First-principles data

Within PBE+rVV10L, InGaSe2Te (R3m) is found to have a density of states within about 0.2 eV of the Fermi level of 0.270 states/eV per atom.
K2PtC2 (potassium platinum carbide) (P-3m1) (+2% [11-20] uniaxial strain) was studied in PBE, where its calculated band gap equals 0.89 eV.
Within rev-vdW-DF2, 1T-NbSe2 is found to have a lowest optical phonon at the zone centre (negative if imaginary) of 144.4 cm⁻¹.
Ge2SbAsTe5 (P3m1) ((0001) in-plane biaxial strain of -0.8%) was studied in rev-vdW-DF2, where its volume equals 28.6 Å³ per atom.